Computed values

Formula  Space group  Functional  R(450 nm) [%]  R(550 nm) [%]  R(633 nm) [%]  R(650 nm) [%]
Cu4As  I4/m  r2SCAN  58  61  64  65